Nb₄N₃ (I4/mmm), yttrium diffusion via vacancies, on the Nb sublattice, in a pair with one Nb vacancy by optB86b-vdW on r2SCAN geometries (remark: not checked against measurements) -> solute–vacancy binding enthalpy at 0 K (positive when the pair is bound) 0.06 eV